Within SevenNet-l3i5 (machine-learned potential), tetragonal As3Lu2Y in I4/mmm (remark: without LO-TO splitting) is found to have a highest phonon wavenumber at q = 0 (without LO–TO splitting) of 172 cm-1.
Rb2Ag2HfSe4 in C222 was studied in HSE, where its a equals 6.305 Å, its cell parameter along the b axis equals 14.09 Å, its c-axis lattice parameter equals 6.277 Å, its density ρ equals 5.246 g cm⁻³ and its mean distance to the closest neighbouring atom equals 2.803 Å.